First-principles data

Task: estimate the r²SCAN result for a substitutional P atom (site 2 of 2) in R8 germanium (1/32 substitution).
Answer: density of states within about 0.4 eV of the Fermi level 0.166 states/eV per atom

Q: What does GGA-PBE give for a neutral Ti monovacancy (site 1 of 3) in Ti3NbCN3 (R3m) (32-atom host supercell)?
A: The density of states within about 0.4 eV of the Fermi level is 0.368 states/eV per atom.

Q: What does AM05 give for GeSb2Se2Te2 (R-3m) (remark: doubtful: the average over energy may be far from the value at the Fermi level itself, and can even change the other way)?
A: The density of states within about 0.4 eV of the Fermi level is 0.319 states/eV per atom.

Task: estimate the LDA result for the neutral C interstitial in HfZrTiN3 (P3m1) (24-atom host supercell).
Answer: density of states within about 0.4 eV of the Fermi level 0.295 states/eV per atom

Q: What does LDA give for a B atom occupying a C lattice site in Nb2CN (P-6m2) (1/12 substitution)?
A: The density of states within about 0.4 eV of the Fermi level is 0.508 states/eV per atom.

Task: estimate the PBE+D3(BJ) result for a neutral Te monovacancy in HfSeTe (P3m1) (27-atom host supercell).
Answer: density of states within about 0.4 eV of the Fermi level 0.337 states/eV per atom

Task: estimate the GGA-PBEsol result for Sc6B2TlSn (Fm-3m).
Answer: density of states within about 0.4 eV of the Fermi level 0.528 states/eV per atom and energy of mixing from Sc3BSn and Sc3BTl in the Pm-3m structure -5.652 meV/atom

Task: estimate the GGA-PBEsol result for LiBa3N (P63/mmc).
Answer: density of states within about 0.4 eV of the Fermi level 0.826 states/eV per atom

Task: estimate the GGA-PBEsol result for TiVMo2O8 (P-1).
Answer: density of states within about 0.4 eV of the Fermi level 0.605 states/eV per atom, spin polarisation near the Fermi level 6.52 % and largest spin moment on one atom 0.503 μB

Task: estimate the LDA result for Cd3HgTe4 (Pm-3m) (remark: doubtful).
Answer: density of states within about 0.4 eV of the Fermi level 0.401 states/eV per atom

Task: estimate the LDA result for a P atom occupying a C lattice site in dicobalt carbide (Pnnm) (with 12.5% phosphorus).
Answer: density of states within about 0.4 eV of the Fermi level 0.832 states/eV per atom

Q: What does r²SCAN give for CoPdNi (P3m1)?
A: The density of states within about 0.4 eV of the Fermi level is 1.009 states/eV per atom, the spin polarisation near the Fermi level is -70.44 % and the largest spin moment on one atom is 2.030 μB.